Compound  Symmetry  System  Method  Remark  Result
tantalum phosphide TaP  No. 63  -1% (001) biaxial strain  r2SCAN  -  longest P–neighbour distance in the first coordination sphere 2.771 Å; strain perpendicular to the (001) plane 0.243 %
AgPS  No. 62  -  HSE06  -  longest P–neighbour distance in the first coordination sphere 2.442 Å
cobalt rhodium bismuth phosphide CoRh3Bi4P4  No. 1  -1% (100) biaxial strain  r2SCAN  -  longest P–neighbour distance in the first coordination sphere 2.356 Å; strain perpendicular to the (100) plane 0.525 %
CaSiP2O8  No. 15  ε_[001] = -3.6%, uniaxial  r2SCAN  -  longest P–neighbour distance in the first coordination sphere 1.552 Å; average Poisson strain 0.665 %
Sc6AsP2Sb3  No. 12  -1% (010) biaxial strain  r2SCAN  -  longest P–neighbour distance in the first coordination sphere 2.696 Å; strain perpendicular to the (010) plane 0.776 %
silver phosphide Ag3P11  No. 8  -1% (100) biaxial strain  r2SCAN  doubtful: the result may have an error that comes from the set-up or the analysis  longest P–neighbour distance in the first coordination sphere 2.552 Å
C10H22MnN4O16P4  No. 2  under 2.5 GPa pressure  r²SCAN+rVV10  -  longest P–neighbour distance in the first coordination sphere 1.574 Å; ΔV/V_0 -7.740 %
strontium mercury phosphide Sr3Hg2P4  No. 12  +2% (010) biaxial strain  r2SCAN  -  longest P–neighbour distance in the first coordination sphere 3.218 Å; strain perpendicular to the (010) plane -1.177 %
LiMoPO  No. 51  +2.4% (100) biaxial strain  r2SCAN  -  longest P–neighbour distance in the first coordination sphere 2.691 Å; strain perpendicular to the (100) plane -1.081 %
Sr6AsP2At3  C2/m  +2% uniaxial strain along [100]  r2SCAN  -  longest P–neighbour distance in the first coordination sphere 3.083 Å; average Poisson strain -0.486 %
In3GaP4  Amm2  +2.25% biaxial strain in the (001) plane  r2SCAN  -  longest P–neighbour distance in the first coordination sphere 2.590 Å; strain perpendicular to the (001) plane -2.362 %
In3BP4  Imm2  +1.2% biaxial strain in the (001) plane  r2SCAN  -  longest P–neighbour distance in the first coordination sphere 2.590 Å; strain perpendicular to the (001) plane -1.135 %
InAl3P4  Amm2  +1% biaxial strain in the (100) plane  PBEsol  -  longest P–neighbour distance in the first coordination sphere 2.525 Å; strain perpendicular to the (100) plane -0.653 %
strontium calcium zinc phosphide SrCaZnP2  No. 36  -3% (001) biaxial strain  HSE06  -  longest P–neighbour distance in the first coordination sphere 3.064 Å; strain perpendicular to the (001) plane 3.365 %
Zn2PN3  No. 36  ε_[100] = +1.2%, uniaxial  HSE06  -  longest P–neighbour distance in the first coordination sphere 1.712 Å; average Poisson strain -0.301 %
C29H23OP  Cc  at 2 GPa  rVV10  -  longest P–neighbour distance in the first coordination sphere 1.513 Å; ΔV/V_0 -9.988 %